Calculated properties

Compound, Space group, Functional, Remark, Result
triclinic CaLa4Cu6S10, "P-1, #2", HSE06, -, calculated least direct gap 2.70 eV; calculated band gap with spin-orbit coupling 2.45 eV
rhombohedral KCu(CO3)2, "R-3, #148", HSE06, -, calculated least direct gap 2.10 eV
monoclinic ZnPdF5, "C2/c, #15", HSE06, -, calculated least direct gap 3.01 eV
monoclinic Ag2Mo3O10, "C2/m, #12", HSE06, -, calculated least direct gap 0.90 eV; calculated band gap with spin-orbit coupling 0.85 eV; calculated least direct gap with spin-orbit coupling 0.89 eV
monoclinic Rb2Tm2ZrS6, "C2/m, #12", HSE06, 4f levels left out, calculated least direct gap 3.17 eV
orthorhombic PbGa2O4, "Ama2, #40", HSE06, -, calculated least direct gap 4.80 eV; calculated band gap with spin-orbit coupling 4.54 eV; calculated least direct gap with spin-orbit coupling 4.62 eV
monoclinic RbCdNiCl6, "C2, #5", HSE06, -, calculated least direct gap 1.57 eV
pyrochlore holmium stannate, -, HSE06, 4f levels left out, calculated least direct gap 4.53 eV; calculated band gap with spin-orbit coupling 4.51 eV; calculated least direct gap with spin-orbit coupling 4.51 eV
monoclinic Li4PtIrO6, "C2, #5", HSE06, -, calculated least direct gap 1.78 eV
trigonal Li2SnN2, "P-3m1, #164", HSE06, -, calculated least direct gap 3.44 eV; calculated band gap with spin-orbit coupling 3.18 eV; calculated least direct gap with spin-orbit coupling 3.44 eV
K2AuBi, Cmcm, HSE06, -, calculated least direct gap 1.58 eV; calculated band gap with spin-orbit coupling 1.28 eV; calculated least direct gap with spin-orbit coupling 1.52 eV
cubic Tl2AgScF6, "Fm-3m, #225", HSE06, -, calculated least direct gap 4.40 eV; calculated band gap with spin-orbit coupling 3.92 eV; calculated least direct gap with spin-orbit coupling 4.15 eV
triclinic Y3CBr5, "P-1, #2", HSE06, -, calculated least direct gap 0.94 eV; calculated band gap with spin-orbit coupling 0.88 eV
orthorhombic PaBr2Cl, "Imm2, #44", HSE06, -, calculated least direct gap 1.40 eV
triclinic NaLaRu2O8, "P1, #1", r²SCAN, -, calculated least direct gap 1.16 eV
AgCrS2, P63/mmc, HSE06, -, calculated least direct gap 2.52 eV
monoclinic RbPbCuS2, "P2/c, #13", HSE06, -, calculated least direct gap 1.70 eV; calculated band gap with spin-orbit coupling 1.42 eV; calculated least direct gap with spin-orbit coupling 1.42 eV
Cs3BSe3O12, P21/c, HSE06, -, calculated least direct gap 5.53 eV; calculated band gap with spin-orbit coupling 5.53 eV
rhombohedral PaOI2, "R3m, #160", HSE06, -, calculated least direct gap 1.82 eV
monoclinic Ag2MgCl6, "P2_1/c, #14", HSE06, -, calculated least direct gap 1.38 eV
orthorhombic Ra2ZnSb2, "Ibam, #72", HSE06, -, calculated least direct gap 1.10 eV; calculated band gap with spin-orbit coupling 0.78 eV; calculated least direct gap with spin-orbit coupling 0.92 eV
lindgrenite (Cu3Mo2O8(OH)2), -, r²SCAN+U, -, calculated least direct gap 2.29 eV
Ca2CoIrO6, P21/c, HSE06, -, calculated least direct gap 1.53 eV
Na2CeSb2S6, C2/m, HSE06, -, calculated least direct gap 1.50 eV; calculated band gap with spin-orbit coupling 1.36 eV; calculated least direct gap with spin-orbit coupling 1.37 eV
Er2Si2O7, P21/c, HSE06, 4f levels left out, calculated least direct gap 6.78 eV
CaCu2SiSe4, I-42m, HSE06, -, calculated least direct gap 2.48 eV; calculated band gap with spin-orbit coupling 2.32 eV
tetragonal Na10O3Cl4, "I4/mmm, #139", HSE06, -, calculated least direct gap 3.57 eV; calculated band gap with spin-orbit coupling 3.56 eV
rhombohedral RbLi2SbI6, "R-3, #148", r²SCAN+rVV10, -, calculated least direct gap 2.94 eV; calculated band gap with spin-orbit coupling 2.57 eV
rhombohedral Ba2ScTaS6, "R-3m, #166", HSE06, -, calculated least direct gap 0.89 eV; calculated band gap with spin-orbit coupling 0.88 eV; calculated least direct gap with spin-orbit coupling 0.88 eV
rhombohedral CaAl3(BO3)4, "R32, #155", r²SCAN, -, calculated least direct gap 0.10 eV
PtSnTe, P213, HSE06, -, calculated least direct gap 0.53 eV; calculated band gap with spin-orbit coupling 0.28 eV; calculated least direct gap with spin-orbit coupling 0.50 eV
trigonal Cs2SnAs2S6, "P-3m1, #164", HSE06, -, calculated least direct gap 1.21 eV; calculated band gap with spin-orbit coupling 1.21 eV; calculated least direct gap with spin-orbit coupling 1.21 eV